First-principles data

[LDA on r2SCAN+rVV10 geometries] free-standing (101) slab of nonpolar orthorhombic (Pbcn) ZrO2 with 5 cation layers, indexed with a = 5.0 Å, b = 5.6 Å, c = 5.2 Å, no adsorbates (remark: not checked against measurements; the Pbcn crystal isn't quite a minimum; the film left that phase as it relaxed, and what it became depends on the search): slab energy in excess of the bulk crystal divided by the total area of both surfaces = 1.494 J/m², relative energy with the bulk monoclinic (P21/c) phase set to zero = 954.3 meV per cation, absolute value of the vacuum-level discontinuity across the film = 0.84 eV
[LDA on r2SCAN+rVV10 geometries] free-standing wurtzite (P6_3mc) AlN(0001) slab with 6 cation layers, (2×2) surface cell of 33 Å², F⁻ added to the positive face and H⁺ to the negative face, 4 of each (remark: not checked against measurements; unsure, as the film's gap is nearly or fully closed in r2SCAN+rVV10; includes the effect of the field from its faces' net charge): surface excess energy per unit area relative to the parent crystal and gaseous HF at 0 K, averaged over both sides = -0.059 J/m², total energy referenced to the bulk P63mc wurtzite crystal and isolated HF molecules (T = 0 K) = -10.2 meV per cation, reaction energy ΔE per +/− charge pair deposited on the surfaces of the adsorbate-free slab, with HF as reactant (negative if downhill) = -3.921 eV
[one-shot HSE06 on r2SCAN+rVV10 orbitals and geometries] slab model of the tetragonal HfO2 (101) surface (P42/nmc, free-standing, 5 cation layers), indices referred to a 3.6 × 3.6 × 5.2 Å cell, 4 O adsorbed as peroxide per 45 Å² surface cell on each side (remark: not checked against measurements; the film left that phase as it relaxed, and what it became depends on the search): surface excess energy per unit area relative to the parent crystal and gaseous O2 at 0 K, averaged over both sides = 2.045 J/m², E_form from bulk monoclinic P21/c and free molecular O2 at 0 K = 726.2 meV per cation, E_ads per O bound as peroxide (vs. bare film + O2, negative if favorable) = 0.588 eV
[PBEsol on r2SCAN+rVV10 geometries] unsupported (111) nanosheet comprising 5 cationic layers of orthorhombic Pca21-Hf0.5Zr0.5O2, P along c, Hf and Zr ordered on alternate planes, 2 NH substituted for as many O per 45 Å² on each face (remark: not checked against measurements; includes the effect of the field from its faces' net charge): slab excess energy over the bulk crystal and isolated NH3 and H2O at 0 K, divided by the combined area of both faces = 1.975 J/m², relative energy (references: monoclinic P21/c bulk, free NH3 and free H2O, 0 K) = 614.7 meV per cation, energy per O-to-NH exchange on the clean film by reaction with NH3 and loss of H2O (products minus reactants) = 0.885 eV
[HSE06 on r2SCAN+rVV10 geometries] free-standing θ-Al2O3(001) slab (C2/m) with 2 cation layers, indexed with a = 11.8 Å, b = 2.9 Å, c = 5.6 Å, no adsorbates (remark: not checked against measurements; the film left that phase as it relaxed, and what it became depends on the search): slab energy in excess of the bulk crystal divided by the total area of both surfaces = 1.019 J/m², energy relative to the bulk α (corundum, R-3c) phase = 588.3 meV per cation, absolute value of the vacuum-level discontinuity across the film = 0.00 eV
[r2SCAN+rVV10] free-standing wurtzite (P6_3mc) GaN(0001) slab with 2 cation layers, 2×2 cell, with 1 × (N³⁻ added on the positive face and N³⁻ taken off on the negative face) per 35 Å² cell, faces named by its polarization as cut (remark: not checked against measurements; the film left that phase as it relaxed, and what it became depends on the search; the phase may yet survive in DFT): slab energy in excess of the bulk crystal divided by the total area of both surfaces = 2.574 J/m², energy relative to bulk wurtzite (P63mc) = 1411.1 meV per cation, vacuum level of the positively polarized surface relative to the negatively polarized surface = -0.43 eV
[r2SCAN+rVV10] free-standing (100)-cut membrane of rutile-structured GeO2 (P42/mnm) comprising 2 cationic layers, unpassivated (remark: not checked against measurements; the film left that phase as it relaxed, and what it became depends on the search): slab energy in excess of the bulk crystal divided by the total area of both surfaces = 1.017 J/m², relative energy with respect to the bulk rutile phase (P42/mnm) = 803.9 meV per cation, absolute value of the vacuum-level discontinuity across the film = 0.00 eV
[LDA on r2SCAN+rVV10 geometries] (-201)-oriented freestanding β-Ga2O3 (C2/m) film 4 cation layers thick, indexed with a = 12.2 Å, b = 3.0 Å, c = 5.8 Å, no adsorbates (remark: not checked against measurements; the film left that phase as it relaxed, and what it became depends on the search): slab energy in excess of the bulk crystal divided by the total area of both surfaces = 1.088 J/m², energy relative to the bulk β (C2/m) phase = 380.6 meV per cation, absolute value of the vacuum-level discontinuity across the film = 0.00 eV